| formula | space group | case | method | remark | average electron effective mass [m₀] |
|---|---|---|---|---|---|
| CdMg2S4Zn | I-42m | - | PBEsol | - | 0.20 |
| pyrochroite H2MnO2 | P-3m1 | - | rev-vdW-DF2 | not the ground state | 0.40 |
| O6SnSr2Ti | I4/m | same cell size and shape as Sr2HfSnO6 | PBEsol | - | 0.54 |
| Al4AsSb3 | R3m | biaxially strained by +2% in the (0001) plane | PBEsol | - | 0.09 |